First-principles data

rev-vdW-DF2//r2SCAN+rVV10 gives the ligand transfer F* + GeCl4 → Cl* + GeFCl3, which hands Cl to a top Si atom (originally bonded to 3 O and 1 F) on amorphous SiO2 with 4.1 F per nm² (1.45 nm² cell) (remark: r2SCAN+rVV10 missed its lab check on barriers; one patch of a glass that a learned potential made; the surface is metastable, as it has a lower form) a ΔE‡ relative to the adsorbed state of 1.99 eV, an energy of the transition state relative to the isolated reactants of 1.53 eV, an E_a,rev (from the adsorbed products) of 0.82 eV and an E_a,overall (largest rise from any state to a later one, incl. desorption) of 1.99 eV.

rev-vdW-DF2//r2SCAN+rVV10 gives the etch step (*Ge)2(*GeCl)GeCl + Cl2(g) → (*Ge)(*GeCl)GeCl2 + *GeCl (Cl2 breaking the Ge-Ge back bond) on dimer-reconstructed Ge(100)-(2×1) surface with each dimer atom capped by one Cl (lateral cell area of 1.28 nm²) (remark: r2SCAN+rVV10 missed its lab check on barriers; a lower path may exist; its electronic state is in doubt) a ΔE‡ relative to the adsorbed state of 0.97 eV, an energy of the transition state relative to the isolated reactants of 0.79 eV, an E_b,rev of 2.26 eV and an overall activation energy, taken as the largest climb from any state to a later one of 0.97 eV.

HSE06-D3(BJ)//r2SCAN+rVV10 gives the reaction H2Se(g) → SeH* + H* (dissociative adsorption; SeH goes to the In atom and H to the As atom) at two bonded surface atoms (bare In and bare As) on clean (110) surface of InAs (1.57 nm² slab cell) (remark: r2SCAN+rVV10 missed its lab check on barriers) a transition-state energy relative to the adsorbed state of 0.84 eV, an apparent activation energy (TS relative to the separated reactants) of -0.12 eV and an energy barrier of the reverse step of 1.08 eV.

rev-vdW-DF2//r2SCAN+rVV10 gives the etch step CCl4(g) → CCl3 (near the surface, with no covalent bond to it) + Cl (on 1 W), where the CCl3 is held as a cation (CCl4 breaking its C-Cl bond) on unmodified (001) face of monoclinic-phase WO3 (lateral cell area of 1.08 nm²) (remark: not checked against measurements; the saddle may be that of another motion) a ΔE‡ relative to the adsorbed state of 1.14 eV, an energy of the transition state relative to the isolated reactants of 0.73 eV, an E_b,rev of 0.34 eV and an overall activation energy, taken as the largest climb from any state to a later one of 1.14 eV.

rev-vdW-DF2//r2SCAN+rVV10 predicts that the etch step (*Ge)SiCl3 + *Ge-Cl → *Ge + *Ge + SiCl4(g) (SiCl4 leaving, with a neighbour's Cl; once the site has reacted with 2 Cl2) on Si0.5Ge0.5(100)-(2×1), with one Cl on each dimer atom (at the Si that starts bonded to Cl at 2.07, Cl at 2.07, Cl at 2.08, Cl at 2.68 and Ge at 2.55 Å, whose 2.55 Å bond breaks, 1.22 nm² cell) (remark: r2SCAN+rVV10 missed its lab check on barriers; includes the strain of a crowded layer; one random arrangement of the alloy) has an energy barrier of 0.18 eV and an effective activation energy E_a,eff (largest rise from any state to any subsequent state, desorption included) of 0.32 eV.

r2SCAN+rVV10 predicts that the reaction AsH2C(CH3)3(g) + CH3* → AsHC(CH3)3* + CH4(g) (exchange with a surface group; the molecule's H atom bonds to the surface group's C atom, and the rest of the molecule stays on the surface) at a surface Ga atom on otherwise clean GaSb(110) (a neighbouring Sb bears H, 1.58 nm² cell) (remark: not checked against measurements) has a transition-state energy relative to the adsorbed state of 1.25 eV, an apparent activation energy (TS relative to the separated reactants) of 0.21 eV and an activation energy of the reverse reaction starting from the adsorbed products of 1.34 eV.

ωB97M-V//r2SCAN+rVV10 with a CCSD(T) cluster correction gives the reaction H(g) + CH3* → CH4(g) (abstraction by a radical) at a surface Si atom at a step's edge on otherwise H-covered 4H-SiC(000-1) with bilayer steps (a neighbouring Si bears H, 2.62 nm² cell) (remark: r2SCAN+rVV10 missed its lab check on barriers) a transition-state energy relative to the adsorbed state of 1.05 eV, an apparent activation energy (TS relative to the separated reactants) of 1.05 eV, an activation energy of the reverse reaction starting from the adsorbed products of 2.19 eV and an E_a,overall incl. desorption (largest energy increase from any state to a later one) of 1.05 eV.

HSE06-D3(BJ)//r2SCAN+rVV10 gives the reaction O-H* + Ti(OiPr)4 → O-Ti(OiPr)3* + iPrOH (first ligand exchange) on hydroxylated monoclinic HfO2(-111), with 2.3 terminal OH, 2.3 bridging OH and 2.3 H2O per nm² (1.31 nm² cell) (remark: r2SCAN+rVV10 missed its lab check on barriers; a higher saddle may lie on the way) a transition-state energy relative to the adsorbed state of 0.72 eV, an apparent activation energy (TS relative to the separated reactants) of -1.64 eV and an activation energy of the reverse reaction starting from the adsorbed products of 0.25 eV.

r2SCAN+rVV10 gives the etch step *Mg + *OH + HF(g) → *Mg-F + H2O(g) (HF turning OH into H2O) on MgO(111) after hydroxylation, with a bridging OH density of 13.1 nm⁻² (periodic slab with a lateral area of 0.91 nm²) (remark: not checked against measurements; the saddle may be that of another motion) an intrinsic activation barrier (referenced to the adsorbed reactants) of 1.28 eV, an E(TS) − E(separated reactants) of 0.39 eV and a reverse barrier height measured from the adsorbed product state of 1.95 eV.

r2SCAN+rVV10 gives the etch step *Pt + *OH + HCl(g) → *Pt-Cl + H2O(g) (HCl turning OH into H2O; once the site has reacted with 1 HCl) on O(2×2)/Pt(111), ¼ ML in fcc sites (lateral cell area of 1.07 nm²) (remark: not checked against measurements; no saddle was found; the barrier from the intact adsorbed state is unknown) a reaction barrier with respect to the path's starting point of 0.00 eV.

rev-vdW-DF2//r2SCAN+rVV10 gives the reaction H(g) + NH2* → NH* + H2(g) (abstraction by a radical) at a surface C atom on diamond (110) (H-terminated apart from the reacting site) (neighbouring C site occupied by H, cell area 1.07 nm²) (remark: r2SCAN+rVV10 missed its lab check on barriers) a transition-state energy relative to the adsorbed state of 0.05 eV, an apparent activation energy (TS relative to the separated reactants) of -0.21 eV, an activation energy of the reverse reaction starting from the adsorbed products of 0.46 eV and an E_a,overall incl. desorption (largest energy increase from any state to a later one) of 0.07 eV.

r2SCAN+rVV10 gives the etch step (*Si)2(*SiH)SiH + OH(g) → (*Si)2(*SiH)Si• + H2O(g) (OH• taking H) on hydrogen-passivated Si(100)-2×1 surface with one hydrogen atom on each dimer atom (periodic slab with a lateral area of 1.18 nm²) (remark: this method missed its lab check on barriers; no saddle was found; semilocal DFT tends to lower or remove radicals' barriers) an activation barrier with respect to the path's initial configuration of 0.00 eV and an effective activation energy E_a,eff (largest rise from any state to any subsequent state, desorption included) of 0.26 eV.

r2SCAN+rVV10 gives the reaction CCl4(g) → CCl3* + Cl* (dissociative adsorption; CCl3 goes to the As atom and Cl to the Ga atom) at two bonded surface atoms (bare Ga and bare As) on clean (110) surface of GaAs (1.35 nm² slab cell) (remark: this method missed its lab check on barriers) a transition-state energy relative to the adsorbed state of 0.43 eV, an apparent activation energy (TS relative to the separated reactants) of -0.02 eV, an energy barrier of the reverse step of 2.10 eV and an overall reaction barrier, maximum energy rise from any state to a subsequent state of 0.43 eV.

HSE06-D3(BJ)//r2SCAN+rVV10 gives the ligand transfer F* + AlCl(CH3)2 → CH3* + AlFCl(CH3), which hands CH3 to a top Al atom (originally bonded to 3 O and 3 F; already with 1 CH3 in place of as many F) on fluorinated α-Al2O3(0001), with 15.3 F per nm² (1.37 nm² cell) (remark: r2SCAN+rVV10 missed its lab check on barriers; a lower path may exist; a surface atom is also pulled from its site; other bonds change too) a ΔE‡ relative to the adsorbed state of 1.90 eV, an energy of the transition state relative to the isolated reactants of 1.33 eV and an E_a,rev (from the adsorbed products) of 0.93 eV.

ωB97M-V//r2SCAN+rVV10 predicts that the reaction N2H4(g) + C2H5* → N2H3* + C2H6(g) (exchange with a surface group; the molecule's H atom bonds to the surface group's C atom, and the rest of the molecule stays on the surface) at a surface Ga atom on otherwise clean GaN(10-10) (a neighbouring N bears H, 1.32 nm² cell) (remark: not checked against measurements) has a transition-state energy relative to the adsorbed state of 2.21 eV, an apparent activation energy (TS relative to the separated reactants) of 0.09 eV and an activation energy of the reverse reaction starting from the adsorbed products of 0.96 eV.

rev-vdW-DF2//r2SCAN+rVV10 gives the reaction O-H* + GaCl3 → O-GaCl2* + HCl (first ligand exchange) on OH-terminated amorphous InGaZnO4 (6.9 OH nm⁻²) (periodic cell with a 1.16 nm² cross section) (remark: r2SCAN+rVV10 missed its lab check on barriers; one patch of a glass that a learned potential made) a transition-state energy above the adsorbed reactants of 1.15 eV, a ΔE‡ relative to separated reactants of -0.86 eV, a ΔE‡_rev (from an intermediate) of 0.28 eV and an overall ΔE‡ including the desorption step (greatest rise from any state to any that follows it) of 1.30 eV.

HSE06-D3(BJ)//r2SCAN+rVV10 predicts that the reaction PH3(g) → PH2* + H* (dissociative adsorption; PH2 goes to the Ga atom and H to the P atom) at two bonded surface atoms (bare Ga and bare P) on clean GaAs(110) (1.35 nm² cell) (remark: r2SCAN+rVV10 missed its lab check on barriers) has a transition-state energy relative to the adsorbed state of 1.26 eV, an apparent activation energy (TS relative to the separated reactants) of 0.28 eV and an energy barrier of the reverse step of 1.34 eV.

HSE06-D3(BJ)//r2SCAN+rVV10 gives the reaction N-Si(SiCl3)(NH2)2* + NH3 → N-Si(NH2)3* + SiHCl3 (co-reactant's ligand exchange; following N-H* + Si2Cl6 → N-Si(SiCl3)Cl2* + HCl and then N-Si(SiCl3)Cl2* + NH3 → N-Si(SiCl3)Cl(NH2)* + HCl and then N-Si(SiCl3)Cl(NH2)* + NH3 → N-Si(SiCl3)(NH2)2* + HCl; the grafted Si is bonded to one NH of the surface; SiCl3 = trichlorosilyl) on β-phase Si3N4(0001) at coverages of 6.0 NH2 nm⁻² and 6.0 NH nm⁻² (periodic cell with a 1.50 nm² cross section) (remark: r2SCAN+rVV10 missed its lab check on barriers) a transition-state energy above the adsorbed reactants of 0.69 eV, a ΔE‡ relative to separated reactants of 0.26 eV, an E_a,rev (from adsorbed products) of 1.13 eV and an overall ΔE‡ including the desorption step (greatest rise from any state to any that follows it) of 0.72 eV.

RPBE//r2SCAN+rVV10 gives the reaction Te (adatom) + As (top layer) → Te (top layer) + As (adatom) (an adatom's exchange into the top layer) on clean (110) surface of InAs (1.57 nm² slab cell) (remark: not checked against measurements) a reaction barrier, largest energy increase from a minimum to a saddle of 0.62 eV and a reverse activation barrier, largest minimum-to-saddle rise of 0.56 eV.

r2SCAN+rVV10 predicts that the reaction Si-O + H2 → Si-H + H-O of one molecule with one Si-O bond in amorphous La2Si2O7 (at one 1.63 Å bond picked as typical, with the attacked Si bonded to 4 O, and the leaving O to 1 Si and 2 La at angles of 103° and 134° to the bond) (remark: barely checked against measurements; a learned potential made the glass; other bonds change too; probably about 0.2 eV too low, to judge by coupled cluster on molecules; the search is unsure in glasses with a metal; the highest of 2 saddles; includes the molecule's move from another atom, where it may react more easily) has a barrier to reaction from the molecule's energetically most favourable state beside the bond of 2.17 eV.

r2SCAN+rVV10 predicts that the reaction SiH2(g) + Cl* → SiH2Cl* (insertion in a surface bond) at a surface Sn atom next to Ge on Cl-passivated Ge(001)-(2×1) (2.56 nm² slab cell) (remark: not checked against measurements; a lower path may exist) has a transition-state energy relative to the adsorbed state of 0.21 eV and an energy barrier of the reverse step of 1.61 eV.

HSE06-D3(BJ)//r2SCAN+rVV10 predicts that the reaction Ge2H6(g) → GeH3* + GeH3* (dissociative adsorption) at the two atoms of one dimer (bare Si and bare Si) on hydrogen-covered Si0.75Ge0.25 (001) surface with 2×1 periodicity, apart from the reaction site (2.41 nm² slab cell) (remark: r2SCAN+rVV10 missed its lab check on barriers; a lower path may exist; a structure isn't fully relaxed; one random arrangement of the alloy) has a transition-state energy relative to the adsorbed state of 0.91 eV, an apparent activation energy (TS relative to the separated reactants) of 0.21 eV and an overall reaction barrier, maximum energy rise from any state to a subsequent state of 0.91 eV.

RPBE//r2SCAN+rVV10 predicts that the reaction NH3(g) → NH2* + H* (dissociative adsorption; NH2 goes to the In atom and H to the N atom) at two bonded surface atoms (bare In and bare N) on clean InN(11-20) (1.40 nm² cell) (remark: r2SCAN+rVV10 missed its lab check on barriers) has a transition-state energy relative to the adsorbed state of 1.14 eV, an apparent activation energy (TS relative to the separated reactants) of 0.23 eV and an energy barrier of the reverse step of 1.03 eV.

rev-vdW-DF2//r2SCAN+rVV10 predicts that the reaction H* + H* → H2(g) (recombinative desorption) at two bonded surface atoms (Al-H and Sb-H) on otherwise uncovered (110) surface of AlSb (1.61 nm² slab cell) (remark: r2SCAN+rVV10 missed its lab check on barriers) has an activation barrier of 0.91 eV and an activation energy of the reverse reaction starting from the adsorbed products of 0.97 eV.

r2SCAN+rVV10 gives the reaction Si-O + H2O → Si-OH + H-O of one molecule with one Si-O bond in amorphous TiSi2O6 network (attack on the Si of one SiO4 unit, at a 1.64 Å bond selected for a low-lying product, leaving O shared by 1 Si and 1 Ti at an angle of 140°) (remark: barely checked against measurements; a learned potential made the glass; other bonds change too; probably about 0.2 eV too low, to judge by coupled cluster on molecules; the search is unsure in glasses with a metal; includes the molecule's move from another atom, where it may react more easily) a barrier to reaction from the molecule's energetically most favourable state beside the bond of 1.16 eV.

r2SCAN on r2SCAN+rVV10 geometries gives the reaction Al-N + H2 → Al-H + H-N of one molecule with one Al-N bond in amorphous Al3O3N network (at a representative 1.85 Å Al–N bond, with the attacked Al coordinated by 2 O and 2 N, and the leaving N by 4 Al at 85°, 107° and 125° to that bond) (remark: barely checked against measurements; a learned potential made the glass; other bonds change too; probably about 0.2 eV too low, to judge by coupled cluster on molecules; the search is unsure in glasses with a metal; includes the molecule's move from another atom, where it may react more easily; the attacked bond doesn't fully break) a barrier to reaction from the molecule's energetically most favourable state beside the bond of 1.13 eV.

RPBE//r2SCAN+rVV10 predicts that the reaction AsH2C(CH3)3(g) → AsHC(CH3)3* + H* (dissociative adsorption; AsHC(CH3)3 goes to the In atom and H to the Sb atom) at two bonded surface atoms (bare In and bare Sb) on clean (110) surface of InSb (1.80 nm² slab cell) (remark: r2SCAN+rVV10 missed its lab check on barriers) has a transition-state energy relative to the adsorbed state of 1.23 eV, an apparent activation energy (TS relative to the separated reactants) of 1.18 eV and an energy barrier of the reverse step of 0.94 eV.

r2SCAN+rVV10 predicts that the etch step *Ga + *OH + HI(g) → *Ga-I + H2O(g) (HI turning OH into H2O) on β-Ga2O3(010) hydroxylated to 5.8 terminal OH and 5.8 bridging OH per nm² (periodic slab with a lateral area of 1.37 nm²) (remark: not checked against measurements; a barrierless path may exist; a higher saddle may lie on the way; the saddle covers only a later part of the step) has an activation barrier with respect to the path's initial configuration of 0.24 eV and an E(TS) − E(separated reactants) of -1.00 eV.

HSE06-D3(BJ)//r2SCAN+rVV10 gives the etch step NF3(g) → F (on 1 Ga) + NF2 (on 1 P) (NF3 breaking its N-F bond) on clean (110) surface of GaP (lateral cell area of 1.25 nm²) (remark: not checked against measurements) a ΔE‡ relative to the adsorbed state of 0.37 eV, an energy of the transition state relative to the isolated reactants of 0.16 eV, an E_b,rev of 2.35 eV and an overall activation energy, taken as the largest climb from any state to a later one of 0.37 eV.

r2SCAN on r2SCAN+rVV10 geometries gives the reaction Te-O + H2O → Te-OH + H-O of one molecule with one Te-O bond in amorphous TeO2 network (for one representative 2.13 Å Te–O bond, attacked Te coordinated by 4 O, leaving O by 2 Te, Te–O–Te angle 132°) (remark: barely checked against measurements; a learned potential made the glass; other bonds change too; probably about 0.2 eV too low, to judge by coupled cluster on molecules) a barrier to reaction from the molecule's energetically most favourable state beside the bond of 1.27 eV.

r2SCAN+rVV10 gives the ligand transfer F* + Ga(NMe2)3 → NMe2* + GaF(NMe2)2, which hands NMe2 to a top Li atom (originally bonded to 5 F) on (100)-oriented LiF surface (lateral cell area of 1.18 nm²) (remark: this method missed its lab check on barriers; a lower path may exist; no saddle was found; the product has a lower form) a ΔE‡ relative to the adsorbed state of 4.29 eV.